Computed values

Cleavage through a sheet of Cu on Fe sites in the (110) plane of Fe in Im-3m (4.55 Cu per nm² or 1 per 4 primitive cells of the plane, neutral cell, cut between atomic planes 1.97 Å apart, with Cu in the crystal before cleaving) was studied in DFT (PBEsol), where its net Bader charge of copper equals -0.24 e, its minimum Cu-Fe distance equals 2.415 Å, its local magnetic moment on Cu equals 0.10 Bohr magnetons and its out-of-plane expansion at the sheet equals 0.03 Å.

Within CCSD(T)//ωB97X-D3(BJ), the gas-phase reaction between BCl3 and CH3 yielding BCl2 and CH3Cl by abstraction (remark: the same calculation in ωB97M-V missed its lab check on activation energies) is found to have a 298 K activation enthalpy for the doublet channel measured from the separated-reactant asymptote of 150.8 kJ/mol.

The reaction Ru(PhEt)(Et-chd) → Ru(PhEt)* + Et-chd* (Ru(PhEt)(Et-chd) = (1-ethyl-1,4-cyclohexadiene)(ethylbenzene)ruthenium) at a full inhibitor layer of pyridine (bound by pyridine → pyridine*; 2.5 per nm²) on clean (0001) surface of ruthenium (1.57 nm² cell, gas at 10 Pa) was studied in transition-state theory on optB88-vdW//r2SCAN+rVV10 (remark: not checked against measurements; from a constrained structure, not a true saddle; its electronic state is in doubt; the inhibitors move aside, over an unknown barrier; with estimated vibrations), where its lg(k/s⁻¹) for the reaction starting from the adsorbed state, 250 °C equals -29.3.

Ag_Zn in wurtzite OZn (charge +1, spin 1, about Cs symmetry, nucleus: Zn with 4 O at 1.95 to 2.01 Å, 3.41 Å from the atom with the most spin, mean of 2 alike) was studied in hybrid DFT (HSE06), where its ⁶⁷Zn quadrupolar coupling constant CQ equals 11.3 MHz, its asymmetry parameter η equals 0.26, its spin-up minus spin-down electron count in the atom's Voronoi cell equals 0.004 electrons, its s-orbital spin population in the atom's PAW sphere equals -0.003 electrons, its p contribution to the site's PAW-sphere spin magnetisation equals -0.002 electrons and its d-projected spin magnetization within the atom's PAW sphere equals 0.010 electrons.

P replacing Ru at the coincidence heterointerface of RuAl(110) and the Ta-terminated (0001) face of WC-prototype TaN (one solute atom per 1.51 nm², matched at 6:10 surface cells, rotated by 24.7°, TaN strained by 1.6% and -0.5%) was studied in DFT (r2SCAN) (remark: this method missed its lab check; an idealized interface, with no sites tried inside the TaN; a lower, rearranged form isn't counted; its electronic state is unsure; the host has moments that may be an artifact; the conductor would break within itself first), where its free-surface minus interface segregation energy per solute atom (Rice-Wang, negative = embrittling), with the solute on the TaN fracture surface equals -2.25 eV and its change in Griffith work of interfacial separation due to the solute, per unit area, solute on the TaN free surface after cleavage equals -0.24 J m-2.

the gas-phase reaction [GaMe2(OiPr)]2 → 2 GaMe2(OiPr) was studied in a collision-limit estimate on r2SCAN-D4//PBE0-D3(BJ) (remark: not checked against measurements), where its log10 of the upper-bound first-order rate constant (s⁻¹) in the high-pressure limit at 200 °C equals 0.1, its log10 of the upper-bound first-order rate constant (s⁻¹) in the high-pressure limit at 300 °C equals 3.7 and its log10 of the upper-bound first-order rate constant (s⁻¹) in the high-pressure limit at 400 °C equals 6.2.

single Pt atom on free-standing monolayer 1H-TaS2 with a single Ta vacancy (where it lands) was studied in rev-vdW-DF2, where its Pt Bader charge equals 0.07 e, its Hirshfeld magnetic moment of Pt equals 0.00 Bohr magnetons, its N↑ − N↓ equals 0 Bohr magnetons, its shortest Pt-S distance equals 2.38 Å and its shortest Pt-Ta distance equals 2.92 Å.

the gas-phase conversion of Ta(CH3)3Cl2 to Ta(SiH3)(CH3)2Cl2 via silylation by SiH4 with release of CH4 was studied in transition-state theory with Eckart tunneling on ωB97M-V//ωB97X-D3(BJ) (remark: not checked against measurements), where its log10 of the high-pressure-limit rate constant (cm³ molecule⁻¹ s⁻¹) at 100 °C equals -31.4, its log10 of the high-pressure-limit rate constant (cm³ molecule⁻¹ s⁻¹) at 200 °C equals -27.6, its log10 of the high-pressure-limit rate constant (cm³ molecule⁻¹ s⁻¹) at 300 °C equals -25.1 and its log10 of the high-pressure-limit rate constant (cm³ molecule⁻¹ s⁻¹) at 400 °C equals -23.3.